Compound	Symmetry	Theory	Compression modulus [GPa]
AuCuMg2As2	Pm, no. 6	DFT-r2SCAN	86